orthoferrite YbFO by r2SCAN+U shifted to the HSE06 gap => zero-frequency electronic refractive index 2.10, optical permittivity ε_opt 4.42, 589 nm refractive index 2.16, double refraction at long wavelengths 0.050, refractive-index anisotropy at 589 nm 0.066, Abbe number V_d 23 [lab value: size of the birefringence = 0.042 (orthorhombic perovskite, at 633 nm)]
orthorhombic Ra2UO4 (space group Pbam, #55) by r2SCAN+U => magnetic moment per atom 0.00 μ_B/atom
Y6Au5Zn (space group Cmmm) by r²SCAN => g(E_F) 0.51 per eV per atom
trigonal ZnNiPdF6 (space group P-31c, #163) by r2SCAN+U => formation energy -2.10 eV atom⁻¹
rhombohedral K2Hg(SeO3)2 (space group R-3m, #166) by r²SCAN => formation energy -1.21 eV atom⁻¹
tetragonal ScPd2Pt (space group P4/mmm, #123) by r²SCAN => compression modulus 178 GPa
tetragonal Zr4Rh3Ir (space group I4/mmm, #139) by r²SCAN (remark: metallic, and in good metals electrons carry most of the heat) => ratio of bulk modulus to shear modulus 5.93, P-wave velocity V_P 4.55 km s⁻¹, transverse wave speed c_T 1.69 km s⁻¹, average acoustic velocity 1.92 km s⁻¹, Debye temperature 219 K, minimum lattice thermal conductivity 0.65 W/mK
tetragonal Cs2Rb2OCl2 (space group I4/mmm, #139) by r2SCAN+rVV10 shifted to the HSE06 gap => calculated absorption onset energy minus bandgap 1.05 eV, optical absorption edge at 10 μm⁻¹ (direct transitions only) 5.35 eV, direct contribution to the absorption coefficient at 589 nm 0.097 per μm, theoretical maximum power conversion efficiency of a 0.5 μm thick solar cell from direct absorption 7.8 %